First-principles data

CuSbF6 (copper(I) hexafluoroantimonate) [P-31c]
functional: rev-vdW-DF2
DOS near EF (about ±0.4 eV): 0.548 states/eV per atom
energy relative to the P3m1 phase: -46.94 meV/atom

Ti3B2O [C2/c]
functional: DFT (PBEsol)
DOS near EF (about ±0.4 eV): 0.280 states/eV per atom
Hill shear modulus: 130.7 GPa
Young's modulus E in the Hill approximation: 324.5 GPa
max. Γ phonon freq. (computed cell): 654.7 cm⁻¹
E − E(C2/m ordering): -18.09 meV/atom
Hill-averaged Poisson ratio: 0.242

Sr3Li2Zn2As4 [P-3m1]
functional: DFT (PBEsol)
DOS near EF (about ±0.4 eV): 0.043 states/eV per atom

Hg3Sn3S2Te4 [P4mm]
functional: DFT-LDA
DOS near EF (about ±0.4 eV): 0.341 states/eV per atom